Computed values

1. bare Si0.5Ge0.5(100), with buckled dimers (p(2×2)), C atom (bonded to F and 2 C; one of 2 alike) of intact adsorbed hexafluorobutadiene, coverage 0.82 per nm²: r2SCAN ΔSCF on r2SCAN+rVV10 geometries (remark: not checked against measurements; one random arrangement of the alloy; less sure, as electrons probably drifted into a level that the hole pulls down) core-level shift of C 1s relative to C bonded to 2 C and F in gaseous C4F6 -2.29 eV, final-state (screening) part of the C 1s shift (relative to C bonded to 2 C and F in gaseous C4F6) -2.16 eV
2. bixbyite In2O3 (Ia-3), N on O's site next to a vacancy of In, charge 0, spin 1, on the In site with 6 O at a mean 2.19 Å, about C1 symmetry: r2SCAN on HSE06 geometries N↑ − N↓ summed over all In atoms 0.09 electrons, N↑ − N↓ summed over all N atoms 1.19 electrons, N↑ − N↓ summed over all O atoms 0.73 electrons
3. bare (0001)-oriented ruthenium surface, ordered monolayer of the phosphonic acid C18H39O3P (R-PO(OH)2 → RPO3H* + ½ H2, R = octadecyl): rev-vdW-DF2 (remark: not checked against measurements; a small difference, which magnifies errors) grafting energy per additional molecule between grafting densities of 3.17 and 3.97 nm⁻² (negative = favourable) -4.0 eV, grafting energy per additional molecule between grafting densities of 3.97 and 4.54 nm⁻² (negative = favourable) -3.9 eV
4. 4H-silicon carbide, complex of a B atom occupying a C lattice site and a Mg atom occupying a Si lattice site, on the quasi-cubic site of C and the quasi-cubic site of Si, net spin 1 μB at charge -2 and 0 μB at charge -3: r²SCAN (remark: the pair isn't bound at some charges; one charge would lose its carrier to a band; such barriers missed their lab check, and real ones can be far lower) classical electron capture barrier at charge -2 from the configuration coordinate diagram 0.12 eV, electron capture barrier from Marcus theory (initial charge state -2) 0.12 eV
5. IrH(PF3)4(ads) → Ir(PF3)4(ads) + H(ads) on Ir(111) at a CO precoverage of 5.6 nm⁻², supercell area of 1.61 nm²: rev-vdW-DF2 (remark: this method missed its lab check on clean surfaces' barriers; an adsorbed state may be short-lived; the barrier may be too high, as the path starts above the reactants' lowest state) energy barrier for the surface reaction from the adsorbed initial state 1.19 eV
6. chlorine-covered α-cristobalite SiO2(101) at 4.9 Cl atoms/nm², etch step (*O)3SiCl + HF(g) + H2O(g) → (*O)2SiClF + *OH + H2O(g) (HF breaking the Si-O back bond, with H2O as the proton's relay), cell area 1.63 nm²: rev-vdW-DF2//r2SCAN+rVV10 (remark: not checked against measurements; a better way to the gas may need less; the product is barely a minimum) E_des of the gaseous product 0.33 eV
7. CH3CH(CH3)OH on Mo(110) with 5.3 preadsorbed I atoms per nm², supercell area of 1.12 nm²: r2SCAN+rVV10//rev-vdW-DF2 (remark: the same calculation in rev-vdW-DF2 missed its lab check on clean surfaces) chemisorption or physisorption energy (negative if bound) -0.89 eV, coverage-induced change in adsorption energy from the clean surface (positive if weaker) 0.30 eV
8. InGaZnO4 (P2/m), Ga on Zn's site next to a vacancy of In, with its cations ordered, on the In site with 6 O neighbours at a mean 2.19 Å, net spin 2 μB at charge 0 and 1 μB at charge -1: HISS + one-dimensional multiphonon theory with HSE06 coupling (remark: one charge is never the lowest (negative U); the same atoms are lower as another defect; from an extrapolated curve; such values missed their lab check badly, and real capture can be far faster) σ_n (direct multiphonon, 300 K, q = 0) 1.5e-18 cm²
9. hydroxyl-covered monoclinic HfO2(001) with a bridging OH density of 7.6 × 10¹⁴ cm⁻², surface Hf atom (bonded to 6 O, and to O of the adsorbate; 1.0 Å below the adsorbate-free surface's top heavy atom) beside the adsorbed product of the step O-H* + O-MoO2Cl* → (O)2MoO2* + HCl (earlier: MoO2Cl2 binds at O-H and loses Cl as HCl), 0.95 nm⁻² coverage: r2SCAN ΔSCF on r2SCAN+rVV10 geometries (remark: its lab check passed, but had no case like this; the product may have lower forms; less sure for a transition metal in a compound) hafnium 4f7/2 core-electron binding energy shift (ΔCEBE) from the same level in the substrate -0.03 eV, Hf 4f7/2 XPS shift due to initial-state effects, measured from the substrate's own peak -0.20 eV, final-state contribution to the Hf 4f7/2 core-level shift relative to the substrate peak 0.17 eV
10. MeOH adsorbed on Si(111), with one OH on each top Si atom, molecularly adsorbed at 0.87 per nm²: rev-vdW-DF2//r2SCAN+rVV10 (remark: not checked against measurements; an idealized termination) E_slab+ads − E_slab − E_ads,free -0.79 eV
11. reaction Ru(chd)(CO)3* → Ru(cyclo[CH2CHCHCHCHCH])(CO)3* + H* on Al-terminated RuAl(100) precovered with 1.9 CH3CH(CH2)CH3 per nm², 1.61 nm² cell, chd: 1,3-cyclohexadiene: RPBE//rev-vdW-DF2 (remark: the reactant is unbound in this method, so this means little) energy barrier for the surface reaction from the adsorbed initial state 1.34 eV
12. non-crystalline In–Ga–Zn oxide with [In]:[Ga]:[Zn] = 5:1:3, O atom (bonded to 2 In, 1 Ga and 1 Zn at 1.88 to 2.26 Å), quenched structure 5, no defects: r²SCAN (remark: such values missed their lab check; a learned potential made the glass) oxygen-17 quadrupolar coupling C_Q 3.41 MHz, EFG asymmetry parameter η 0.84
13. non-crystalline In–Ga–Zn oxide with [In]:[Ga]:[Zn] = 1:3:6, Ga atom (bonded to 4 O; to 5 O without the defect; 2.26 Å from the defect) at an O vacancy holding one H (charge +1; as H on metal; the missing O was bonded to 1 Ga and 3 Zn; nearest metals Zn at 1.6 Å, Ga at 2.3 Å, Zn at 2.5 Å, Ga at 3.0 Å and Zn at 3.2 Å): r²SCAN (remark: such values missed their lab check; a learned potential made the glass) ⁷¹Ga quadrupolar coupling constant C_Q 18.7 MHz, EFG asymmetry parameter η 0.54
14. SiO2 on (1-100) 4H-SiC, Si atom (bonded to 2 O at 1.66 to 1.73 Å and 1 C at 1.99 Å; 2.7 Å from the defect's centre; 1.4 Å into the amorphous SiO2 from the interface) at interstitial C (charge -1; spin moment 1 μB; 0.9 Å into the 4H-SiC from the interface) in a stack: PBEsol ΔSCF on HSE06 geometries (remark: atoms' shifts narrowly missed their lab check; one small model of the interface; includes a wider rearrangement of the stack; atoms move off their sites; the frozen core made Si's shifts 12% too large in test molecules; includes this model's interface dipole) initial-state Si 2p CLS vs. the mean line of the defect-free 4H-SiC interior -1.28 eV, final-state (FS) part of the silicon 2p photoemission line shift from the interior average of the 4H-SiC in the absence of the defect 0.11 eV
15. Sb_3 cluster on the bare WC(0001) surface with W as the outermost layer, best structure from the search, no reaction with the substrate: r2SCAN+rVV10 (remark: this method missed its lab check) energy gain per atom on clustering of isolated adatoms (positive if clustering is favorable) 0.05 eV, E_(N−1) + E_1 − E_N (adsorbed clusters and isolated adatom) 0.23 eV, energy released per atom on forming the adsorbed cluster from free gas-phase atoms (positive if exothermic) 4.69 eV
16. the gas-phase ion-pair formation e⁻ + TaF5(OH2) → TaF4(OH2)⁺ + F⁻ + e⁻: CCSD(T)//ωB97X-D3(BJ) (remark: not checked against measurements) thermodynamic threshold (T = 0 K) 9.56 eV
17. diamond-cubic Ge (Fd-3m), As on Ge's site next to a vacancy of Ge, at the measured lattice, charge -2, spin 1/2, about Cs symmetry, nucleus: Ge with 4 Ge at 2.45 to 2.46 Å, 4.31 Å from the atom with the most spin, mean of 2 alike: HSE06 (remark: probably depends on the cell's size; sensitive to the k-mesh; the isotropic part lacks core polarization) germanium-73 hyperfine tensor eigenvalue closest to zero -3.21 MHz, intermediate-magnitude principal value of the ⁷³Ge hyperfine tensor -3.28 MHz, germanium-73 hyperfine interaction along the principal axis of strongest coupling -6.36 MHz
18. Ag (elemental silver) (Fm-3m), substitutional Mg solute on the Ag site at a coherent (111) twin boundary, referenced to the corresponding site in the bulk crystal: PBEsol on rescaled r2SCAN geometries (VASP) (remark: not checked against measurements) site energy at 0.0 Å from the fault center (hexagonal stacking) -0.015 eV, site energy ΔE in a cubic (ABC) stacking environment, 2.4 Å from the central plane of the planar defect -0.007 eV
19. non-crystalline In–Ga–Zn oxide with [In]:[Ga]:[Zn] = 1:3:2, O atom (neighbours Ga at 1.85 Å (which has 4 O), Ga at 1.87 Å (4 O), In at 2.13 Å (5 O)), defect-free, melt-quenched sample 7, broadened by 1 eV, energy scale aligned to the experimental peak of ZnO: r2SCAN with half a core hole (remark: such values missed their lab check; a learned potential made the glass) O K-edge onset energy (σ = 0.25 Mb) 532.54 eV, center of mass of the O K-edge XAS spectrum between 528 and 548 eV 539.19 eV, oxygen K-edge absorption peak energy (1st of 4 peaks) 534.2 eV, O K-edge XAS peak position (peak 2 of 4) 535.7 eV, photon energy at the 3rd of 4 O K-edge absorption maxima 538.0 eV, O K-edge NEXAFS peak position (4th of 4) 542.5 eV
20. a shorted capacitor of wurtzite Ga0.67Sc0.33N (0001) between Zr-ended ZrN(111) electrodes, 8 cation planes thick, ordered alloy with zigzag chains of the rarer cation, rock-salt ZrN strained to fit the film, single domain: r2SCAN+rVV10 (remark: not checked against measurements; an interface reacted; carriers spilled into the film in r2SCAN+rVV10, so barriers and fields reflect a pinned band edge, not the interface) electric field across the film thickness (negative when opposing the polarisation) 7.8 MV/cm
21. cubic Y2O3 (Ia-3), Zr on Y's site next to interstitial O, in its lowest form at each charge: HSE06 (remark: the supercell may bias an open shell's anisotropy; unreliable, as a carrier is only weakly bound; not checked against measurements) minimum eigenvalue of the elastic dipole tensor P(q = -2), electron chemical potential at the VBM (positive for a defect that expands the host) 1.6 eV, median eigenvalue of P_ij for q = -2 and E_F = E_v (positive = lattice expansion) 4.0 eV, highest elastic dipole principal value for the defect with charge -2, Fermi level at the top of the valence band (expansion positive) 7.6 eV
22. a-GaZnO (Ga:Zn = 1:5), Zn atom (with a share of the trapped electrons; neighbours O at 1.94, 2.10 and 2.13 Å; nearest metal Zn at 2.38 Å; 1.65 Å from the defect) at an O vacancy (charge 0; the missing O was bonded to 4 Zn; nearest metals Zn at 1.6 Å, Zn at 1.7 Å, Zn at 1.9 Å, Zn at 2.4 Å and Zn at 3.1 Å): r²SCAN (remark: not checked against measurements; a learned potential made the glass; with the core hole its sign may differ) initial-state Zn 1s core-level binding energy shift relative to the Zn average in the defect-free film 0.52 eV, defect-induced initial-state shift in the Zn 1s binding energy of the same atom 0.52 eV
23. antiparallel bilayer of MgCl2 on GaS with its upper layer shifted 1/6 of the cell's long diagonal from AbbA AcB stacking, bottom-to-top lettering, capital letters mark anions, one common strained lattice for all layers, AbbA BaC registry at 1/3: r2SCAN+rVV10 (remark: not checked against measurements) E_rel (reference stacking: AbbA BaC) 32.30 meV per unit cell, distance from the top atomic plane of the lower layer to the bottom atomic plane of the upper layer 3.513 Å, Δφ (electrostatic potential in vacuum, above minus below) 53.5 mV
24. aqueous [Sr(C4H4O6)(OH)(H2O)5]⁻, distorted pentagonal bipyramidal, singlet, ligand bound by 1 carboxyl O, protonated at alcohol O ×2; ligand, in any protonation state: L-tartrate: ωB97M-V/SMD//B3LYP-D4 with no outer waters Sr charge in Knizia's intrinsic atomic orbital scheme 1.79 e, ligand IAO charge, L-tartrate -1.79 e, mean net charge per inner-sphere water molecule in the intrinsic atomic orbital basis -0.03 e, q_IAO(OH ligand) -0.82 e, IAO partial charge of the most positively charged hydrogen atom 0.425 e
25. gas-phase proton-transfer reaction PtH3F3 + H2 → PtH4F2 + HF: r2SCAN-D4//ωB97X-D3(BJ) (remark: the same calculation in ωB97M-V missed its lab check on transition metals' reaction enthalpies; a species has a lower, rearranged form; strong spin-orbit coupling is left out; a species is a high-lying triplet, not what would really form) reaction enthalpy ΔH_r (298 K) -83.6 kJ/mol
26. an O vacancy near the interface of Al2O3 on Al0.25Ga0.75N(0001), 4.8 Å into the amorphous Al2O3 from interface 1, the Ga face, (0001), of Al0.25Ga0.75N against Al2O3, total charge 0, reaction: the O vacancy + H2 → 2 H on its cations: r2SCAN+rVV10 (remark: one path at one site in one model; the products have a lower arrangement; not checked against measurements) reverse energy barrier 2.06 eV, ΔE_rxn -1.34 eV
27. a-InGaO (In:Ga = 3:1), Ga atom (bonded to 5 O at 1.86 to 1.98 Å), quenched structure 6, no defects: r²SCAN (remark: such values missed their lab check; a learned potential made the glass; the sign means little, as η is near 1) ⁷¹Ga quadrupolar coupling constant C_Q 9.5 MHz, EFG asymmetry parameter η 0.94
28. non-crystalline In–Ga–Zn oxide with [In]:[Ga]:[Zn] = 2:3:1, Ga atom (bonded to 5 O at 1.81 to 2.06 Å), quenched structure 6, no defects: HSE06 on r2SCAN geometries (remark: such values missed their lab check; a learned potential made the glass) ⁷¹Ga quadrupolar coupling constant C_Q -38.1 MHz
29. α-In2Se3-type monolayer of Al2Se3 in its polar form, the polar form is taken with its fourfold metal below and sixfold above, in an applied vertical field D/ε0, positive upward, atoms held fixed, steps are vacuum above minus below, without the applied field's own drop: HSE06 on r2SCAN+rVV10 geometries (remark: not checked against measurements) electrostatic potential jump at a displacement field of -2 V/nm -3513.3 mV, electrostatic potential jump at a displacement field of 0 V/nm -1954.8 mV, electrostatic potential jump at a displacement field of 2 V/nm -393.5 mV
30. bilayer of PtSSe (Se-Pt-S from the bottom) on PtSSe (S-Pt-Se from the bottom) sliding from AbC AbC to AbC BcA stacking, bottom-up stacking notation, uppercase anions: optB86b-vdW (remark: not checked against measurements) a (constrained to the monolayer lattice constant a_ML) 3.625 Å
31. HfC (hafnium monocarbide) (Fm-3m), Ag hopping between interstitial positions: r²SCAN silver Bader net charge in the minimum-energy state -0.77 e, Ag magnetic moment in the lowest-energy configuration 0 Bohr magnetons, relaxation volume Ω_rel of the lowest-energy state 26.8 Å^3, d_min(Ag-C) in the lowest-energy configuration 2.50 Å, d_min(Ag-Hf) in the lowest-energy configuration 2.55 Å
32. gaseous RuF3(NH2), name: amidotrifluororuthenium: G0W0@ωB97X-D3(BJ)//ωB97X-D3(BJ) (remark: not checked against measurements; a ground state's spin is unsure) binding energy of occupied level 19 counted down from the HOMO, degenerate levels counted once 17.0 eV, binding energy of occupied level 20 counted down from the HOMO, degenerate levels counted once 17.0 eV, binding energy of occupied level 21 counted down from the HOMO, degenerate levels counted once 17.7 eV, binding energy of occupied level 22 counted down from the HOMO, degenerate levels counted once 18.3 eV, binding energy of occupied level 23 counted down from the HOMO, degenerate levels counted once 18.8 eV, binding energy of occupied level 24 counted down from the HOMO, degenerate levels counted once 27.5 eV